SiBr2CH3* → SiBrCH3* + Br* on the Mo/Si-terminated (110) surface of tetragonal MoSi2; optB88-vdW//rev-vdW-DF2 (remark: the same calculation in rev-vdW-DF2 missed its lab check; no saddle, and the path may rise further); top of the proposed energy profile, referenced to the adsorbed reactant 0.11 eV
reaction AlH3(N(CH3)3)* → AlH3* + N(CH3)3* on Al-terminated θ-CuAl2(001) precovered with 6.2 I per nm², periodic surface cell of 1.46 square nanometres; r²SCAN+rVV10//rev-vdW-DF2 (remark: the same calculation in rev-vdW-DF2 missed its lab check on clean surfaces' barriers; the layer rearranges into a higher form than its reference, and a lower one may exist; the surface itself rearranges; no saddle, and the path may rise further); top of the proposed energy profile, referenced to the adsorbed reactant 0.84 eV
the reaction Ta(CH3)3(NH)Cl2* → Ta(CH3)3Cl2* + NH* on N-terminated ε-TaN(10-11); r²SCAN+rVV10//rev-vdW-DF2 (remark: the same calculation in rev-vdW-DF2 missed its lab check; no saddle, and the path may rise further); top of the proposed energy profile, referenced to the adsorbed reactant 2.05 eV
bond scission of adsorbed IrO3 that gives IrO2* and O* on iridium (100); r²SCAN+rVV10//rev-vdW-DF2 (remark: the same calculation in rev-vdW-DF2 missed its lab check; no saddle, as the path falls straight to the products); top of the proposed energy profile, referenced to the adsorbed reactant 0.03 eV
the reaction SiH2I2* → SiHI2* + H* on Si-terminated NbSi2(10-12); rev-vdW-DF2 (remark: this method missed its lab check; an adsorbate has partly split; the barrier may be far too high, as the top wasn't joined to the reactant; it probably has a faster way to split; no saddle, as the path falls straight to the products; further bonds break past the saddle); top of the proposed energy profile, referenced to the adsorbed reactant 0.44 eV
Hf(NH2)F2(ad) → Hf(HF)(NH)F(ad) on HfN(100) (Hf/N-terminated); RPBE//rev-vdW-DF2 (remark: no saddle, and the path may rise further); top of the proposed energy profile, referenced to the adsorbed reactant 2.90 eV
reaction Ru(chd)(CO)2* → Ru(chd)(CO)* + CO* on Al/Ru-terminated RuAl(110), chd: 1,3-cyclohexadiene; optB88-vdW//rev-vdW-DF2 (remark: the same calculation in rev-vdW-DF2 missed its lab check; no saddle was found on the path); top of the proposed energy profile, referenced to the adsorbed reactant 0.18 eV
the reaction Si3H8* → SiH3SiH2* + SiH3* on Si-terminated Mo3Si(110) precovered with 17.0 O per nm², 1.35 nm² cell; RPBE//rev-vdW-DF2 (remark: the surface itself rearranges; the layer rearranges into a lower form than its reference; an adsorbed state may be short-lived; it may split as it lands; the layer has a lower arrangement that the search missed; the program warned about an electronic state; counts from the reactant's rearranged layer; the top may be too high, as its layer is in a higher form than the reactant's; the search may have missed a lower arrangement of the layer; may include a further rebuilding of the surface; no saddle, and the path may rise further; the reactant is unbound in this method, so this means little); top of the proposed energy profile, referenced to the adsorbed reactant 3.31 eV